* added chlorine atom in amorphous Ru72B28, single cell, most stable site, neighbours Ru 2.24, 2.27, 2.30, 2.39, 2.68 Å: r²SCAN (remark: a most stable site has a host atom moved to another place, and a lower one may have been missed; a learned potential made the glass) Bader charge of Cl -0.49 e, rough partial volume of Cl 14.9 Å³, largest displacement of a host atom (one of B) 2.73 Å
* hafnium(IV) oxide (P4_2/nmc, no. 137), rhodium incorporated on the hafnium sublattice: r²SCAN (remark: this charge state isn't settled) Bader charge of the Rh atom (defect charge +7) 2.04 e, Bader charge of the Rh atom (defect charge +6) 2.02 e, Bader charge of the Rh atom (defect charge +2) 1.73 e
* NH2/H-terminated Si(100)-(2×1) (one of each per dimer, all NH2 on the same side of the dimer row), C atom (in C5H2F6O2; bonded to O and 2 C, and to Si of the surface) of reacted hexafluoroacetylacetone (enol) (inserted into a surface Si-Si bond), surface coverage 0.85 nm⁻²: HSE06 ΔSCF on r2SCAN+rVV10 geometries (remark: its lab check passed, but had no case like this; other products may be lower) core-level C 1s binding energy (from the vacuum level of the adsorbate-free surface, calibrated to one measured line) 291.19 eV
* reaction SiH3N(CH3)2* → N(CH3)2* + SiH3* on Si-terminated PtSi(011) (axes b < a < c) precovered with 3.8 N(CH3)2 per nm², 1.58 nm² of surface per periodic cell: harmonic transition-state theory on r2SCAN+rVV10//rev-vdW-DF2 (remark: the same calculation in rev-vdW-DF2 missed its lab check on clean surfaces' barriers; may be too fast, as any rise to the separated fragments isn't counted) log10 of the forward rate constant in s⁻¹ (200 °C) 7.9, log10 of the forward rate constant in s⁻¹ (300 °C) 8.8, log10 of the forward rate constant in s⁻¹ (400 °C) 9.4
* zinc-blende InP (F-43m), Mg on In's site next to P on In's site, charge -1, C1 symmetry, local vibrational mode: the 4th highest of 14 found about its light atoms: r²SCAN (remark: further local modes may be missing; may lie within the host's longitudinal optical band) harmonic wavenumber 353 cm-1, harmonic wavenumber (²⁶Mg in place of ²⁴Mg at the defect's Mg) 349 cm-1
* free-standing (111) slab of polar orthorhombic (Pca21) HfO2 with 6 cation layers, polar axis c, with 1 × (OH⁻ added on the positive face and H⁺ added on the negative face), doped with 1 Al for Hf and 1 interstitial H per 45 Å² cell, dopants in the middle layers: PBEsol on r2SCAN+rVV10 geometries (remark: not checked against measurements) solution energy (taking up corundum and H2O and giving off monoclinic HfO2) 0.943 eV per Al
* non-crystalline In–Ga–Zn oxide with [In]:[Ga]:[Zn] = 5:1:3, H atom (neighbours In at 1.79 Å (which has 4 O), In at 2.08 Å (5 O); nearest O at 2.77 and 2.84 Å) at an O vacancy holding two H (charge +2; as one H on metal and a hydroxyl; the missing O was bonded to 2 In, 1 Ga and 1 Zn; nearest metals In at 2.2 Å, Zn at 2.2 Å, In at 2.3 Å, Ga at 2.3 Å and In at 3.4 Å): r²SCAN (remark: such values missed their lab check, which had only other elements; a learned potential made the glass) quadrupole coupling C_Q of ²H 0.062 MHz, field-gradient asymmetry η 0.11
* amorphous In-Ga-Zn oxide (In:Ga:Zn = 1:3:6), Zn atom (neighbours O at 1.90, 1.91, 1.98 and 2.06 Å; nearest metal Ga at 2.87 Å; 2.47 Å from the defect) at an O vacancy (charge +2; the missing O was bonded to 1 In and 3 Zn; nearest metals Zn at 2.0 Å, Zn at 2.0 Å, In at 2.4 Å, Zn at 2.5 Å and Zn at 2.9 Å): LAK on r2SCAN geometries (remark: such values missed their lab check; a learned potential made the glass) quadrupole coupling C_Q of ⁶⁷Zn 24.1 MHz, field-gradient asymmetry η 0.29
* diamond(111):H at full coverage (one H per topmost C atom), ordered monolayer of the alkene C12H7F17 (C-H* + R-CH=CH2 → C-CH2CH2R*, R = 1H,1H,2H,2H-perfluorodecyl), surface density 2.61 molecules per nm², 1 in each cell: r2SCAN+rVV10 on rev-vdW-DF2 geometries (remark: this kind of calculation missed its lab check; such changes were mostly too negative) change in work function on coating (the step in the vacuum level, with no band bending) 0.33 eV
* (CH3)2NNH2 on Ru(0001) with 5.9 preadsorbed Cl atoms per nm², 1.02 nm² of surface per periodic cell: optB88-vdW//rev-vdW-DF2 (remark: the same calculation in rev-vdW-DF2 missed its lab check on clean surfaces) adsorption energy (negative if bound) -1.56 eV, change in adsorption energy from the clean surface (positive if weaker) 0.25 eV
* amorphous indium gallium oxide with an atomic In:Ga ratio of 1:1, Ga atom (bonded to 4 O at 1.80 to 1.91 Å), defect-free, melt-quenched sample 8: HSE06 on r2SCAN geometries (remark: such values missed their lab check; a learned potential made the glass; the sign means little, as η is near 1) quadrupole coupling C_Q of ⁷¹Ga -16.9 MHz
* zinc-blende aluminium arsenide, vacant arsenic site, μ_tot(q = +2) = 1 μB, μ_tot(q = +1) = 0 μB: HISS (remark: one charge is never the lowest (negative U); such barriers missed their lab check, and real ones can be far lower) classical capture barrier from the configuration-coordinate curves (hole capture at charge +1) 0.02 eV, Marcus capture barrier (hole capture at charge +1) 0.01 eV
* a-Si3N4 with NH2 and NH surface densities of 4.3 and 4.3 nm⁻², band of the symmetric N-H stretch of hydrogen-bonded NH2 bonded to Si (mixed with the antisymmetric N-H stretch of weakly hydrogen-bonded NH2 bonded to Si; one mode per cell) at the reacting site before the step N-H* + HfCl4 → N-HfCl3* + HCl, cell covering 1.2 square nanometres: rev-vdW-DF2 (remark: such values missed their lab check in r2SCAN+rVV10; one small patch, and a learned potential made the glass) harmonic wavenumber 3411 cm-1
* zinc-blende gallium monoarsenide, complex formed by a gallium-on-arsenic antisite defect and interstitial lithium, charge state -1: r²SCAN Bader charge of Ga (one atom 1.2 Å from the defect's centre) -0.19 e, Bader charge of Ga (mean over 3 atoms 2.3 Å from the defect's centre) 0.38 e, Bader charge of As (mean over 3 atoms 3.2 Å from the defect's centre) -0.80 e, Bader charge of Ga (one atom 3.6 Å from the defect's centre) 0.47 e, Bader charge of Ga (mean over 3 atoms 3.8 Å from the defect's centre) 0.63 e, Bader charge of As (one atom 4.2 Å from the defect's centre) -0.67 e
* AlClF2 adsorbed on Al-terminated Ni2Al3(10-11): rev-vdW-DF2 (remark: this method missed its lab check on binding energies) harmonic free energy of adsorption at 10 Pa (200 °C) -1.27 eV, harmonic free energy of adsorption at 10 Pa (300 °C) -1.01 eV, harmonic free energy of adsorption at 10 Pa (400 °C) -0.75 eV
* surface step SiH4* + Cl* → SiH3* + HCl* on the Si-terminated CoSi2(111) surface carrying 9.9 preadsorbed Cl per nm², 1.12 nm² of surface per periodic cell: harmonic transition-state theory on rev-vdW-DF2 (remark: this method missed its lab check on clean surfaces' barriers; the surface itself rearranges; the layer rearranges into a lower form than its reference; an adsorbed state may be short-lived; the layer has a lower arrangement that the search missed; the barrier may be too high, as the path starts above the reactants' lowest state; the layer rearranges into a higher form than its reference, and a lower one may exist; may include a further rebuilding of the surface) log10 of the backward rate constant in s⁻¹ (300 °C, per site at unit coverages) -4.3
* moly disilicide (I4/mmm, no. 139), bound Cl–vacancy pair, with the vacancy on the Mo site,, vacancy creation plus Cl insertion beside 5 Si, HCl dissociating to supply Cl and give off H2, removed Mo at the pure element's chemical potential: r²SCAN (remark: not checked against measurements; vacancy energies converge slowly with the cell's size in this crystal) solution energy (without zero-point energy) 7.41 eV, solution energy (with zero-point energy) 7.41 eV
* beta-gallium sesquioxide (C2/m, no. 12), complex formed by lithium incorporated on the gallium sublattice and tin incorporated on the gallium sublattice, charge +1, spin 1, on the Ga site with 4 O at a mean 1.84 Å and the Ga site with 6 O at a mean 2.00 Å, about Cs symmetry, nucleus: Sn with 6 O at 2.01 to 2.12 Å, part of the defect, 4.49 Å from the atom with the most spin: r2SCAN on HSE06 geometries net spin on the atom (in its Voronoi cell) 0.000 electrons
* SiO2 on Si0.5Ge0.5(001) strained to Si, Si dangling bond (backed by two Si and one Ge, a centre of the Pb family) near the interface, 0.9 Å into the Si0.5Ge0.5 from interface 1, total charge -1, reaction: Si-H + H in a bond of the channel → bare Si + H2: HSE06 + transition-state theory with a kT/h prefactor (remark: one path at one site in one model; the bonds that change differ from those named; this method missed its lab check) log10 of the zero-point-corrected forward rate per second (at 125 °C) 2.6, log10 of the zero-point-corrected forward rate per second (at 400 °C) 7.0
* a Ge dangling bond (backed by three O) with added OH near the interface of GeO2 on Ge(001), 3.6 Å into the amorphous GeO2 from interface 2: HSE06 (remark: one site in one model; a nearby site is lower; a lower state of another sort isn't counted; the site was built around H, so may be tight; a lower structure may be missing; not checked against measurements) binding energy (positive if bound) relative to a free OH radical (charge 0 before and after) 4.29 eV, binding energy (positive if bound) relative to a free OH radical (Fermi level at mid-gap of Ge) 4.29 eV
* C-type dysprosium sesquioxide, titanium incorporated on the dysprosium sublattice, Wyckoff 8a site with 6 O neighbours, mean distance 2.28 Å, under the most favourable growth conditions, Δμ_Ti = -0.62 eV and Δμ_Dy = -1.96 eV relative to the elemental phases: r2SCAN with HSE06 band edges (remark: the guest's 4f shell is frozen; not checked against measurements) formation energy with Fermi level at valence band top (charge +1) -3.00 eV, formation energy with Fermi level at valence band top (charge 0) 0.95 eV, formation energy with Fermi level in mid gap -0.27 eV
* amorphous In-Ga oxide (In:Ga = 2:1), O atom (bonded to 3 In; 2.75 Å from the defect) at an O vacancy (charge +2; the missing O was bonded to 2 In and 2 Ga; nearest metals In at 2.1 Å, Ga at 2.2 Å, In at 2.2 Å, Ga at 2.5 Å and Ga at 3.7 Å): LAK on r2SCAN geometries (remark: such values missed their lab check; a learned potential made the glass) quadrupole coupling C_Q of ¹⁷O 4.34 MHz
* Si dangling bond (backed by two Si and one O) near the interface of SiO2 on Si(001) under 1.5% biaxial compression, 0.7 Å into the Si from interface 2, total charge 0, reaction: Si• + H2 → Si-H + H: RPBE + transition-state theory with a kT/h prefactor (remark: one path at one site in one model; the released atom ends up bonded, not free; the same calculation in HSE06 missed its lab check) log10 of the zero-point-corrected forward rate per second (at 125 °C) 10.5, log10 of the zero-point-corrected forward rate per second (at 400 °C) 11.7, log10 of the zero-point-corrected reverse rate per second (at 125 °C) 10.3, log10 of the zero-point-corrected reverse rate per second (at 400 °C) 11.6
* rock-salt magnesium monoxide, complex formed by titanium incorporated on the magnesium sublattice and a vacant magnesium site, charge -1, spin 1/2, about Cs symmetry, nucleus: O with 1 Ti at 2.00 Å and 4 Mg at 2.00 to 2.11 Å, 2.0 Å from the atom with the most spin: HSE06 isotropic ¹⁷O hyperfine coupling a 2.19 MHz, axial ¹⁷O hyperfine coupling b (A∥ = a + 2b) -3.86 MHz, quadrupole coupling eQVzz/h of ¹⁷O 1.27 MHz, field-gradient asymmetry η 0.84, net spin on the atom (in its Voronoi cell) 0.021 electrons, net p spin on the atom (in its PAW sphere) 0.006 electrons